DFT results

Task: estimate the MACE-MPA-0 (machine-learned potential) result for orthorhombic La3CuGe3 (Imm2) ((001) in-plane biaxial strain of -3%).
Answer: lowest optical phonon at the zone centre (negative if imaginary) 45.58 cm⁻¹

Task: estimate the DFT (PBEsol) result for tetragonal Na2UO4 (I4/mmm).
Answer: lowest optical phonon at the zone centre (negative if imaginary) -46.99 cm⁻¹, mean electronic relative permittivity 3.861, long-wavelength refractive index (mean over directions) 1.965 and birefringence (extraordinary less ordinary index) -0.296

Q: What does PET-OMAD-S (machine-learned potential) give for rhombohedral MgSnCu3Ag (R3m)?
A: The lowest optical phonon at the zone centre (negative if imaginary) is 36.84 cm⁻¹.

Q: What does DFT (PBEsol) give for trigonal ZrMo2SiC4 (P3m1) ((10-10) in-plane biaxial strain of -1%)?
A: The lowest optical phonon at the zone centre (negative if imaginary) is 84.08 cm⁻¹.

Q: What does PBEsol+U+D3(BJ)-ATM give for LuScCu2O2Te2 (P4mm)?
A: The lowest optical phonon at the zone centre (negative if imaginary) is 59.07 cm⁻¹, the mean electronic relative permittivity is 10.03 and the long-wavelength refractive index (mean over directions) is 3.168.

Q: What does DFT (PBEsol) give for tetragonal Fe2CoGe (P4/mmm) (+1% (100) biaxial strain, out-of-plane dimension fixed)?
A: The lowest optical phonon at the zone centre (negative if imaginary) is 146.9 cm⁻¹.

Q: What does DFT (PBEsol) give for tetragonal AgCuCdSiSe4 (I-4) (+3.6% [110] uniaxial strain, lateral dimensions fixed)?
A: The lowest optical phonon at the zone centre (negative if imaginary) is 35.80 cm⁻¹.

Q: What does PET-OMAD-S (machine-learned potential) give for rhombohedral HgO (R3m)?
A: The lowest optical phonon at the zone centre (negative if imaginary) is 23.13 cm⁻¹.

Task: estimate the DFT (PBEsol) result for rhombohedral LaAlPAs (R3m).
Answer: lowest optical phonon at the zone centre (negative if imaginary) -36.76 cm⁻¹

Task: estimate the PET-OMat-S (machine-learned potential) result for tetragonal Be4CdTe5 (I-4m2).
Answer: lowest optical phonon at the zone centre (negative if imaginary) 42.12 cm⁻¹

Q: What does DFT (r2SCAN) give for orthorhombic Ta4Cu (Fmmm)?
A: The lowest optical phonon at the zone centre (negative if imaginary) is 46.30 cm⁻¹.

Task: estimate the DFT (PBEsol) result for monoclinic RhPt5 (C2/m) (uniaxial strain ∥ [100]: +2.4%).
Answer: lowest optical phonon at the zone centre (negative if imaginary) 84.58 cm⁻¹

Q: What does hybrid DFT (HSE06) give for tetragonal Li2CdI4 (P-42m)?
A: The lowest optical phonon at the zone centre (negative if imaginary) is 40.21 cm⁻¹.

Q: What does DFT (r2SCAN) give for orthorhombic GaIn3N4 (Pmn21)?
A: The lowest optical phonon at the zone centre (negative if imaginary) is 87.37 cm⁻¹.

Q: What does DFT (PBEsol) give for tetragonal Ba2CuAgN (P4/mmm)?
A: The lowest optical phonon at the zone centre (negative if imaginary) is 42.27 cm⁻¹.

Q: What does DFT (LDA) give for β-PbO (Pbcm) (+1% biaxial strain in the (100) plane, other dimensions held)?
A: The lowest optical phonon at the zone centre (negative if imaginary) is 27.77 cm⁻¹.

Task: estimate the HSEsol result for Ca2Sc6O (Fm-3m).
Answer: lowest optical phonon at the zone centre (negative if imaginary) 75.37 cm⁻¹

Q: What does PET-OMat-S (machine-learned potential) give for rhombohedral Mg4SSe2Te (R3m)?
A: The lowest optical phonon at the zone centre (negative if imaginary) is 34.60 cm⁻¹.

Q: What does r2SCAN+D3(BJ) give for trigonal CsTiO6Br (P312) (same cell size and shape as CsTiO6I)?
A: The lowest optical phonon at the zone centre (negative if imaginary) is 55.42 cm⁻¹, the mean electronic relative permittivity is 3.744 and the long-wavelength refractive index (mean over directions) is 1.935.

Q: What does DFT (PBEsol) give for tetragonal CaPdTe (I41md)?
A: The lowest optical phonon at the zone centre (negative if imaginary) is 38.51 cm⁻¹.

Task: estimate the DFT (PBEsol) result for zinc-blende BP (F-43m) (-2.4% uniaxial strain along [001]).
Answer: lowest optical phonon at the zone centre (negative if imaginary) 821.7 cm⁻¹

Q: What does hybrid DFT (HSE06) give for C15 TaV2 (Fd-3m) (-3% uniaxial strain along [110])?
A: The lowest optical phonon at the zone centre (negative if imaginary) is 123.5 cm⁻¹.

Q: What does DFT (PBEsol) give for cubic HfAuMg2 (F-43m)?
A: The lowest optical phonon at the zone centre (negative if imaginary) is 91.44 cm⁻¹.

Q: What does DFT (PBEsol) give for monoclinic H4CrO2Br2 (C2/m)?
A: The lowest optical phonon at the zone centre (negative if imaginary) is 35.05 cm⁻¹.

Q: What does DFT (r2SCAN) give for rhombohedral Pb4HgS5 (R-3m)?
A: The lowest optical phonon at the zone centre (negative if imaginary) is 26.11 cm⁻¹.

Q: What does DFT (PBEsol) give for Cd4HgZnTe6 (P3m1)?
A: The lowest optical phonon at the zone centre (negative if imaginary) is 17.00 cm⁻¹.

Task: estimate the r2SCAN+D3(BJ) result for monoclinic YHOSe (P21/m).
Answer: lowest optical phonon at the zone centre (negative if imaginary) 97.58 cm⁻¹, mean electronic relative permittivity 5.026 and long-wavelength refractive index (mean over directions) 2.242

Q: What does PET-OMat-S (machine-learned potential) give for rhombohedral Nb4W (R-3m)?
A: The lowest optical phonon at the zone centre (negative if imaginary) is 134.7 cm⁻¹.

Task: estimate the MACE-MPA-0 (machine-learned potential) result for wurtzite ZnO.
Answer: lowest optical phonon at the zone centre (negative if imaginary) 92.88 cm⁻¹

Task: estimate the PET-MAD-S 1.6 (machine-learned potential) result for K2CaCdSb2 (P-4m2) (+1.2% uniaxial strain along [100]).
Answer: lowest optical phonon at the zone centre (negative if imaginary) 69.06 cm⁻¹

Q: What does MACE-MPA-0 (machine-learned potential) give for rhombohedral CaB2TiO6 (R-3c)?
A: The lowest optical phonon at the zone centre (negative if imaginary) is 65.58 cm⁻¹.

Task: estimate the r2SCAN+rVV10 result for trigonal Fe2Ga2S5 (P-3m1) (uniaxial strain ∥ [11-20]: +2.4%) (remark: not the ground state; doubtful: the cell may not be fully relaxed).
Answer: lowest optical phonon at the zone centre (negative if imaginary) -595.9 cm⁻¹